Computed values

| compound | system | theory | remark | distance from Co to its nearest atom [Å] |
|---|---|---|---|---|
| Co interstitial in amorphous SiOCN with an H content of 11% | charge +2, mean over cells' lowest sites | r2SCAN meta-GGA | this method missed its lab check; the glass is a bond-switching model | 2.00 |
| interstitial Co in amorphous SiO2 | charge +3, mean over cells' lowest sites | r2SCAN meta-GGA | this method missed its lab check; a learned potential made the glass; charge or spin leaves the guest in some cells | 1.85 |
| interstitial Co in amorphous Al2O3 | charge -1, mean over cells' lowest sites | r2SCAN meta-GGA | this method missed its lab check; a learned potential made the glass | 2.03 |
| interstitial Co in amorphous Si3N4 | charge +3, mean over cells' lowest sites | r2SCAN meta-GGA | this method missed its lab check; a learned potential made the glass; charge or spin leaves the guest in some cells; the guest binds to a flaw of the glass in some cells; an electronic state is unsure | 1.93 |
| interstitial Co in amorphous Si2N2O | charge +1, mean over cells' lowest sites | r2SCAN meta-GGA | this method missed its lab check; a learned potential made the glass; the guest binds to a flaw of the glass in some cells | 1.99 |